DFT results

We ran HSE06 hybrid DFT on MgCdHg2Se4 [P3m1] (-2% biaxial strain in the (0001) plane) and found that its calculated minimum direct energy gap is 0.549 eV.

We ran DFT (PBEsol) on CdTiSO6 [P-31c] and found that its ΘD (elastic) is 512.1 K.

When NaPuCO₅ [P6₃/mmc] (under biaxial strain of +3.6% in the (11-20) plane, other dimensions fixed) is calculated with HSE06 hybrid DFT, the maximum site-projected spin moment is 2.431 μB.

We ran optB88-vdW on Pd₂PtC₂ [C2] (-3% (010) biaxial strain) and found that its average DOS within approximately ±0.2 eV of the Fermi level is 0.421 states/eV per atom.

We ran PBE0 on C2H5F6N2Bi [P21/c] (on the lattice of C2H5F6N2Sb) and found that its calculated band-gap energy is 5.24 eV.

We ran SevenNet-0+D3(BJ) (machine-learned potential) on defect chalcopyrite cadmium aluminum selenide [I-4] (under biaxial strain of +1.6% in the (001) plane, other dimensions fixed) and found that its E_strained − E_unstrained is 2.920 meV atom⁻¹ and its direction-averaged in-plane stress σip (positive for tension) is 1.112 GPa.

When Sr₂AlNbO₆ (strontium aluminum niobate) [Fm-3m] (uniaxial strain ε = +3.6% along [111]) is calculated with HSE06 hybrid DFT, the average volume per atom is 12.0 Å³/atom.

When TaCoSi [P-42m] is calculated with DFT-LDA, the reflectance R at λ = 589 nm is 47.77 %, the n at 589 nm is 4.623, the extinction coefficient at 589 nm is 1.947 and the extinction coefficient at 193 nm is 2.699.

When Sc₄TiCd₅ [P4/mmm] (+1% (110) biaxial strain) is calculated with PBEsol+DMFT, the largest long-lived d-shell local moment in the paramagnetic state is 0.802 μB, the instantaneous d-shell moment (maximum over sites) is 1.914 μB and the quasiparticle mass renormalisation is 1.217.

When Bi2WO6 [C2/m] (-4.5% uniaxial strain along [010], other dimensions held) is calculated with PET-OMat-S+D3(BJ) (machine-learned potential), the E_strained − E_unstrained is 34.81 meV atom⁻¹ and the uniaxial stress (tension positive) is -17.86 GPa.

As measured, SiC (P63mc) has a band gap of 3.05 eV (6H, approximate). When 6H-SiC [P63mc] is calculated with rMGGAC, the calculated band-gap energy is 2.67 eV.

We ran HSE06 hybrid DFT on Na₂ZrSeO₆ [R-3] (-2% (0001) biaxial strain) and found that its strain perpendicular to the (0001) plane is 1.617 %.